1. Al2Se3 (aluminum selenide) [Cc]: HSEsol theoretical band gap 3.10 eV [observed: Al2Se3 (α): band gap = 3.1 eV]
2. NaIr2B2 (sodium iridium boride) [Fddd]: DFT (r2SCAN) theoretical band gap 0.00 eV